Computed values

orthorhombic Ni2YZn10 [Cmcm]; r²SCAN; Drude plasma energy ħΩ_p: 3.95 eV; root mean square (RMS) electron velocity on the Fermi surface: 4.69 ×10⁵ m/s; figure of merit ρ0λ: 16.0 ×10⁻¹⁶ Ω m²; lowest plasma frequency ωp: 3.68 eV; maximum plasma frequency: 4.20 eV; figure of merit ρλ along the optimal transport axis: 15.1 ×10⁻¹⁶ Ω m²